Simulation summary

Within ωB97X-D3(BJ), an intermediate in the gas-phase ligand-exchange reaction IrCl₃ + AlI₃ → IrCl₂I + AlClI₂ (triplet, with both the old and the new bonds) is found to have a net spin population on the first reactant's atoms of 1.66.